At the HSE06 level, a Sn atom occupying a Si lattice site in ScPdSi (#62) (1 in 8) shows a density of states within about 0.4 eV of the Fermi level of 0.340 states/eV per atom.

According to HSE06, a (100)-oriented surface of vanadium(III) oxyfluoride (#62) (10.5 Å film) has a mean distance to the nearest neighbour of 2.017 Å, a distance between the film's outermost nuclei of 9.268 Å and a shortest distance between two atoms of 1.949 Å.